Simulation summary

According to r2SCAN on r2SCAN+rVV10 geometries, a surface Cu atom (bonded to 12 Cu; 1.7 Å below the surface's top heavy atom; one of 16 alike) of bare (100)-oriented copper surface has an atoms-in-molecules (AIM) charge on Cu in the ground state of 0.02 e and a Bader charge of Cu with the core hole (hole charge included) of 0.55 e.